Computed values

r2SCAN+SOC run on ordered In0.8Ga0.2As0.6Sb0.4 (space group Cm), (0 1 0) surface, 4.4 Å film (remark: doubtful: it includes the strain energy of another functional's geometry) finished: surface energy = 0.41 J/m2
HSE06 run on NiP3W2 (space group C2/m), (1 0 0) surface, 6.1 Å film (remark: doubtful: it includes the strain energy of another functional's geometry) finished: surface energy = 2.60 J/m2
HISS run on Cu2GePd6 (space group C2/m), (0 0 1) surface, 15.4 Å film (remark: doubtful: it includes the strain energy of another functional's geometry) finished: surface energy = 1.57 J/m2
LDA run on MoCu (space group P4/mmm), (110) surface, 5.4 Å film finished: surface energy = 3.10 J/m2
r2SCAN run on AgPd6Zn2 (space group Fmmm), (0 1 0) surface, 10.9 Å film finished: surface energy = 1.63 J/m2
MACE-MPA-0 (machine-learned potential) run on Ba2Rh (space group P42/mnm), (110) surface, 10.1 Å film finished: surface energy = 0.25 J/m2
SevenNet-0 (machine-learned potential) run on ordered Cd0.4Hg0.2Zn0.4S (space group Cm), (0 1 0) surface, 6.0 Å film finished: surface energy = 0.35 J/m2
LDA run on ordered MgS0.5Se0.5 (space group Pmmn), (1 0 0) surface, 3.8 Å film (remark: doubtful: it includes the strain energy of another functional's geometry) finished: surface energy = 0.88 J/m2
HISS run on Co7Fe (space group P-6m2), (11-20) surface, 3.7 Å film (remark: doubtful: it includes the strain energy of another functional's geometry) finished: surface energy = 1.27 J/m2
TM run on NbGa (space group I41/amd), (001) surface, 9.8 Å film (remark: doubtful: it includes the strain energy of another functional's geometry) finished: surface energy = 2.47 J/m2
HSEsol run on Au3InGaSb (space group P21/m), (001) surface, 8.1 Å film (remark: doubtful: it includes the strain energy of another functional's geometry) finished: surface energy = 0.68 J/m2
HSE06 run on HOSY (space group P21/m), (0 1 0) surface, 5.8 Å film finished: surface energy = 0.77 J/m2
rMS-RPBEl run on Au2InLu2 (space group P4/mbm), (1 0 0) surface, 3.9 Å film (remark: doubtful: it includes the strain energy of another functional's geometry) finished: surface energy = 1.21 J/m2
r2SCAN run on LaO4Sr (space group Cm), (0 1 0) surface, 10.1 Å film finished: surface energy = 0.80 J/m2
r2SCAN+D3(BJ)-ATM run on In2IrO6 (space group Pnnm), (1 0 0) surface, 10.0 Å film finished: surface energy = 0.93 J/m2
PBEsol run on AgCu2Pt (space group P4/mmm), (1 1 0) surface, 5.9 Å film finished: surface energy = 1.77 J/m2
PBEsol run on C4NbTa2Ti (space group I-4m2), (1 0 0) surface, 4.4 Å film finished: surface energy = 2.02 J/m2
r2SCAN run on AuCoIn2Sb2 (space group R-3m), (11-20) surface, 6.7 Å film finished: surface energy = 0.69 J/m2
HSE06 run on Hf4InSn (space group P4/mcc), (1 0 1) surface, 8.6 Å film (remark: doubtful: it includes the strain energy of another functional's geometry) finished: surface energy = 1.59 J/m2
WC run on AgSr2 (space group I4/mcm), (1 0 1) surface, 15.8 Å film (remark: doubtful: it includes the strain energy of another functional's geometry) finished: surface energy = 0.45 J/m2
AM05 run on SnGeSeTe (space group R3m), (010) surface, 6.3 Å film (remark: doubtful: it includes the strain energy of another functional's geometry) finished: surface energy = 0.41 J/m2
PBEsol+D3(BJ) run on GeHgSe (space group Pmn21), (1 0 0) surface, 7.8 Å film (remark: doubtful: it includes the strain energy of another functional's geometry) finished: surface energy = 0.52 J/m2
r2SCAN run on ordered Mg0.25Cd0.75S0.25Te0.75 (space group R3m), (11-20) surface, 4.5 Å film finished: surface energy = 0.25 J/m2
PBEsol run on Mo3Nb2Ta (space group Pmma), (1 0 0) surface, 9.1 Å film finished: surface energy = 2.74 J/m2